Computed values

SevenNet-0 (machine-learned potential) gives Ca2LaGeP (P4mm, No. 99) (remark: doubtful: it relaxed to a cell whose proportions differ from the given one's by over 8%) a bulk modulus of 33 GPa.